First-principles data

NbMoN₂ (#194) was studied in DFT (LDA) (remark: doubtful: it includes the strain energy of another functional's geometry), where its heat of formation equals -1.4 eV per atom.
Within DFT-PBEsol, the neutral V_{Sr} defect (site 1 of 2) in ordered Ba₀.₂₅Sr₀.₇₅S (#123) (32-site supercell) (remark: doubtful: the moment doesn't fit the electron count, so bands are partly filled on this k-mesh) is found to have a cell spin magnetic moment of 1.501 Bohr magnetons and a maximum atom-resolved spin moment of 0.203 Bohr magnetons.